Task: estimate the r2SCAN result for tetragonal germanium phosphide.
Answer: PDOS(E_F) of germanium 4s orbitals per eV per atom of Ge 0.081, PDOS(E_F) of germanium 4p orbitals per eV per atom of Ge 0.14 and PDOS(E_F) of phosphorus 3p orbitals per eV per atom of P 0.13

Task: estimate the r2SCAN result for Rh5SrSb3 (Cmcm).
Answer: PDOS(E_F) of strontium 4d orbitals per eV per atom of Sr 0.19, PDOS(E_F) of rhodium 4d orbitals per eV per atom of Rh 0.57, PDOS(E_F) of antimony 5s orbitals per eV per atom of Sb 0.023 and PDOS(E_F) of antimony 5p orbitals per eV per atom of Sb 0.30

Q: What does r2SCAN give for Cu2YKP2 (P-3m1)?
A: The PDOS(E_F) of yttrium 4d orbitals per eV per atom of Y is 0.47, the PDOS(E_F) of copper 3d orbitals per eV per atom of Cu is 0.051 and the PDOS(E_F) of phosphorus 3p orbitals per eV per atom of P is 0.12.

Task: estimate the r²SCAN+rVV10 result for Tl4Ba3Sb4 (Immm).
Answer: PDOS(E_F) of barium 5d orbitals per eV per atom of Ba 0.075, PDOS(E_F) of thallium 6s orbitals per eV per atom of Tl 0.098, PDOS(E_F) of thallium 6p orbitals per eV per atom of Tl 0.13, PDOS(E_F) of antimony 5s orbitals per eV per atom of Sb 0.024 and PDOS(E_F) of antimony 5p orbitals per eV per atom of Sb 0.16